Calculated properties

Q: What does r²SCAN give for tetragonal Co6AlGe (P4/mmm, #123)?
A: The average volume per atom is 11.3 Å³ per atom.